At the DD-PBE0 on r²SCAN geometries level, an Ir atom inserted into amorphous ZrSiO₄ (-1 charge state, Fermi level at the middle of the gap, averaged over supercells using the most stable site in each) (remark: not checked against measurements; a learned potential made the glass) shows a solution energy (against a free Ir atom) of -1.59 eV.